{"formula": "beta-Ga2O3", "case": "Mn_Ga, ground-state configuration in each charge state", "xc": "DD-r²SCAN", "remark": "not checked against measurements", "relaxation volume in charge state 0 [Å³]": 1.4}
{"formula": "rock-salt CTi", "case": "Re_Ti", "xc": "RPBE", "remark": "not checked against measurements", "relaxation volume ΔV_rel [Å³]": -1.7, "slope of the defect formation energy versus biaxial strain in the (001) plane (tensile positive) [meV/%]": 38, "strain derivative of the defect formation energy under uniaxial tension along [100] [meV/%]": 15}
{"formula": "Al2Ca", "sg": "Fd-3m", "case": "O_i", "xc": "r²SCAN", "relaxation volume in a 192-site supercell [Å³]": 7.8, "shortest defect–Al distance [angstrom]": 1.82, "Bader charge on the O point-defect atom [e]": -1.77}
{"formula": "diamond cubic Si", "sg": "Fd-3m", "case": "Ga_Si-B_Si pair, ground-state configuration in each charge state", "xc": "HSE", "relaxation volume in charge state -1 with the Fermi level at the valence band maximum [Å³]": -12.8, "charge-state -1 relaxation volume, Fermi level pinned to the conduction band edge [Å³]": -9.9, "slope of defect formation energy vs. (001) biaxial tensile strain, charge state -1, Fermi level at VBM [meV/%]": 98, "minimum ∂E_form/∂ε over orientations, uniaxial tension along [110] with lateral relaxation, charge state -1, Fermi level at Ev [meV/%]": 28, "max. dE_f/dε over orientations (uniaxial stress ∥ [110], tensile ε > 0, q = -1, EF = E_VBM) [meV/%]": 64}
{"formula": "hexagonal La2O3", "sg": "P-3m1", "case": "Ni_La, ground-state configuration in each charge state", "xc": "r²SCAN", "remark": "not checked against measurements", "relaxation volume in charge state -2 with the Fermi level at the valence band maximum [Å³]": 2.2, "charge-state -2 relaxation volume, Fermi level pinned to the conduction band edge [Å³]": 1.7}
{"formula": "α-Al2O3", "sg": "R-3c", "case": "C on Al's site next to C on Al's site, in its lowest form at each charge", "xc": "HSEsol", "remark": "not checked against measurements", "relaxation volume in charge state +4 with the Fermi level at the valence band maximum [Å³]": 7.4, "charge-state +4 relaxation volume, Fermi level pinned to the conduction band edge [Å³]": 39.1}
{"formula": "alpha-quartz SiO2", "sg": "P3221", "case": "Zn on Si's site, in its lowest form at each charge", "xc": "HSE", "remark": "depends on the cell's size; not checked against measurements", "relaxation volume in charge state 0 [Å³]": 28.7, "formation energy sensitivity to equibiaxial tensile strain in the (001) plane for the defect with charge 0, ∂E_form/∂ε [meV/%]": -154, "strain sensitivity of the defect formation energy under [100] uniaxial tensile stress, signed minimum over orientations (q = 0) [meV/%]": -119, "dE_f/dε for uniaxial stress ∥ [100] (ε > 0 in tension, q = 0, max. over orientations) [meV/%]": -15}
{"formula": "Si2Ti", "sg": "Cmcm", "case": "P_Si, Si 4c site with nearest-neighbor Si at 2.38 Å", "xc": "r²SCAN", "relaxation volume in a 216-site supercell [Å³]": -1.1, "shortest defect–Si distance [angstrom]": 2.36, "off-center displacement of the P defect atom [angstrom]": 0.12, "Bader charge on the P point-defect atom [e]": -1.48}